r2SCAN predicts that orthorhombic AlRhTm (Pnma, #62) has an average Bader charge of Tm of 1.54 e, an average Bader charge of Rh of -2.82 e and an average Bader charge of Al of 1.27 e.